Computed values

* L11 PtAg: DFT-r2SCAN formation energy -0.08 eV/atom
* orthorhombic MnS2 [Pnnm]: r²SCAN+rVV10 formation energy -0.71 eV/atom [experimental value: MnS2 (hauerite, Pa-3): formation enthalpy = -223.8 kJ/mol (298 K)]
* trigonal Na2PbCl6 [P312]: DFT-r2SCAN formation energy -1.40 eV/atom
* orthorhombic PdCl2 [Pnnm]: DFT-r2SCAN formation energy -0.63 eV/atom [experimental value: formation enthalpy = -189.9 kJ/mol (298 K)]
* BaGe2H [P4/nmm]: r²SCAN+rVV10 formation energy -0.46 eV/atom
* tetragonal LaTiN2 [P4/nmm]: DFT-r2SCAN formation energy -1.69 eV/atom
* scheelite-type AgIO4: r²SCAN+D4 formation energy -0.16 eV/atom
* tetragonal Pt4Zn3Ge5 [P-4m2]: DFT-r2SCAN formation energy -0.35 eV/atom